Calculated properties

Crystal; Space group; Case; Theory; Acceptor ionisation energy (E_A − E_V) [eV]; Depth of the defect's deepest level from the nearer band edge [eV]
MgCdGe2P4; I-4; substitutional Na impurity at the Mg site; r²SCAN, against HSE06's band edges; 0.28; 0.28